transition state for the protolysis reaction VCl₄ + (CH₃)₂NNH₂ → V(CH₃N(CH₃)NH)Cl₃ + HCl in the gas phase, doublet PES | ωB97X-D3(BJ) | V-Cl distance (breaking bond): 2.98 Å | V-Cl Mayer bond order (breaking bond): 0.27 | H-N distance (breaking bond): 1.30 Å | H-N Mayer bond order (breaking bond): 0.35 | V-N distance (forming bond): 1.96 Å | V-N Mayer bond order (forming bond): 1.25